Calculated properties

Formula	System	Functional	Remark	Thermochemical threshold energy at 0 K [eV]
the gas-phase ion-pair formation e⁻ + Ru(CO)4(py) → Ru(CO)3(py)⁻ + CO⁺ + e⁻	py: pyridine	r2SCAN-D4//ωB97X-D3(BJ)	not checked against measurements	13.85
gas-phase dissociative electron attachment e⁻ + SbCl3(NMe3) → SbCl2(NMe3)⁻ + Cl	-	CCSD(T)//ωB97X-D3(BJ)	not checked against measurements	1.82